PET-OMat-S (machine-learned potential) gives AuNb2C (P6_3/mmc, hexagonal) an incompressibility of 175 GPa. rVV10 predicts that NbVO5 (Pmn21) has an incompressibility of 121 GPa. optPBE-vdW predicts that ordered CuBS0.5Te0.5Se (C2, monoclinic) has an incompressibility of 83 GPa. PET-OMat-S (machine-learned potential) gives WMoTa2C3 (R3m, rhombohedral) an incompressibility of 281 GPa. MACE-MPA-0 (machine-learned potential) predicts that NaAg2InCl6 (R3) has an incompressibility of 26 GPa. SevenNet-l3i5 (machine-learned potential) predicts that ordered Hg0.25Zn0.75Se0.25Te0.75 (R3m, rhombohedral) has an incompressibility of 42 GPa. DFT-PBEsol gives Si2C3 (C2/m, monoclinic) an incompressibility of 211 GPa. DFT-PBEsol gives ZnBAlS4 (I-4, tetragonal) an incompressibility of 65 GPa. DFT-PBEsol predicts that ZnAg2SiSe3S (Pmn2_1, orthorhombic) has an incompressibility of 62 GPa. DFT-PBEsol gives Ge3SeTe2 (P3m1, trigonal) an incompressibility of 46 GPa. DFT-PBEsol gives Ti3Si3Mo2Ru4 (I4/mmm, tetragonal) an incompressibility of 246 GPa. DFT-PBEsol predicts that ordered Hf0.75Ti0.25GaSb (I4mm, tetragonal) has an incompressibility of 100 GPa. rVV10 predicts that Ca2GeI6 (R-3m, rhombohedral) has an incompressibility of 17 GPa. PET-OMat-S (machine-learned potential) gives CuPtY2 (Amm2, orthorhombic) an incompressibility of 83 GPa. SevenNet-l3i5 (machine-learned potential) predicts that MoTiGe2Si2 (Amm2, orthorhombic) has an incompressibility of 139 GPa. GFN1-xTB (tight binding) predicts that Cu7P (Fm-3m, cubic) has an incompressibility of 91 GPa. EAM (force field) gives MoNiCu (P-6m2) an incompressibility of 126 GPa. PET-OMat-S (machine-learned potential) predicts that ordered TiGe0.5Si0.5 (Amm2, orthorhombic) has an incompressibility of 99 GPa. PET-OMat-S (machine-learned potential) gives RuTaZr (I4mm, tetragonal) an incompressibility of 181 GPa. DFT-PBEsol predicts that Pt5LaP (P4/mmm, tetragonal) has an incompressibility of 192 GPa. rVV10 predicts that Cr3S2 (I4/mmm, tetragonal) has an incompressibility of 76 GPa. rVV10 gives Sn2WSSe5 (P3m1, trigonal) an incompressibility of 38 GPa. MACE-MPA-0 (machine-learned potential) predicts that Y3LuO8 (Cm) has an incompressibility of 156 GPa. MACE-MPA-0 (machine-learned potential) predicts that Y4Ti4Si3Ge (I4mm) has an incompressibility of 84 GPa. PET-OMAD-S (machine-learned potential) predicts that AuAg2Zn (I4/mmm) has an incompressibility of 122 GPa. DFT-PBEsol predicts that IrBaCsH6 (F-43m, cubic) has an incompressibility of 31 GPa. DFT-PBEsol gives GaPdAg (P-6m2, hexagonal) an incompressibility of 136 GPa. PET-OMAD-S (machine-learned potential) gives SnSi5 (Imm2, orthorhombic) an incompressibility of 76 GPa. PET-OMat-S (machine-learned potential) gives In2Sc3BiN6 (P3m1, trigonal) an incompressibility of 169 GPa. GAM predicts that Al2CuAgTe4 (I-42m, tetragonal) has an incompressibility of 37 GPa. BEEF-vdW predicts that CuIr3 (P4/mmm, tetragonal) has an incompressibility of 252 GPa. PET-OMat-S+D3(BJ) (machine-learned potential) predicts that Ga5InBSb7 (R3m, rhombohedral) has an incompressibility of 52 GPa.